With r2SCAN meta-GGA, we obtain for BaGa2Si2 (P-3m1) (on the lattice of BaAl2Si2) a N(E) within ~0.2 eV of EF of 0.180 states/eV per atom, a directionally averaged bare plasma frequency of 2.437 eV, a basal-plane Drude plasma energy ħω_p of 2.670 eV, a Drude ħω_p (c-axis component) of 1.888 eV, a mean ρ0 × λ over crystal directions of 50.21 10⁻¹⁶ Ω m² and a resistivity–mean free path product in the basal plane of 44.51 10⁻¹⁶ Ω m².
With r2SCAN meta-GGA, we obtain for Rb₂Sb₂STe₂Se (P1) a V/N of 39.7 Å³/atom.
Calculations on CuAg₂Al₃S₆ (C2) with r2SCAN meta-GGA yield a density ρ of 3.785 g/cm³, an average nearest-neighbor distance ⟨dNN⟩ of 2.316 Å, a cell length a of 12.67 Å, a length of lattice vector b of 5.300 Å, a unit-cell edge length c of 7.819 Å and a ∠(a, c) of the conventional cell of 112.6 deg.
With r2SCAN+D4, we obtain for AuCuGa₂O₄ (P6̄m2) a directionally averaged hole effective mass (harmonic mean) of 0.461 m_e.
With r2SCAN meta-GGA, we obtain for Mg₂VTaN₄ (P2/m) (with the lattice vectors of Mg₂TiTaN₄) a net spin moment of 0.24 Bohr magnetons per atom.
With HSE06 hybrid DFT, we obtain for Ba2V2Se2OF2 (I4/mmm) (-0.75% uniaxial strain along [100]) (remark: not the ground state) a highest spin magnetic moment among all atomic sites of 2.384 μ_B, a strain energy of 0.421 meV/atom and a uniaxial normal stress (compression negative) of -0.936 GPa.
Calculations on MgScCu2 (Fm-3m) with HSE06 hybrid DFT yield a formation energy per atom of -0.21 eV/atom.
With RS-DDH, we obtain for CsRbLi₂Hg₂Se₄ (Cmm2) a calculated energy band gap of 3.43 eV.
With DFT-LDA, we obtain for ilmenite cadmium metastannate (R3̄) (+1.5% [112̄0] uniaxial strain) a V/N of 12.8 Å³/atom.
Calculations on Pb2CdSn2S5 (R-3m) with r2SCAN meta-GGA yield a formation energy per atom of -0.57 eV/atom.
With TM, we obtain for Pd3CuAu2In6 (R-3) a formation energy per atom of -0.23 eV/atom.
Calculations on AuInTeSe (P1) with HSE06 hybrid DFT yield a calculated energy band gap of 1.47 eV.